Task: estimate the HSE06 result for an O vacancy with added S near the interface of amorphous SiO2 on amorphous InGaZnO4 (1.3 Å into the amorphous InGaZnO4 from interface 1) (remark: one site in one model; this method missed its lab check).
Answer: Fermi contact coupling of 33S at the atom carrying the most spin, charge state +1 37.0 MHz